compound	symmetry	theory	result
triclinic Hg2CdO2(SO4)	P-1, #2	PBE	total magnetic moment per atom 0.00 μ_B/atom
tetragonal NiUO4	I-4m2, #119	r2SCAN+U	total magnetic moment per atom 0.00 μ_B/atom
cubic Cs2LiIr(CN)6	Fm-3m, #225	r2SCAN+rVV10	density 3.43 g/cc; E_compound − E_competing phases 15 meV/atom; atomization energy per atom 5.69 eV/atom
half-Heusler HfPtGe	F-43m, #216	PBE	total magnetic moment per atom 0.00 μ_B/atom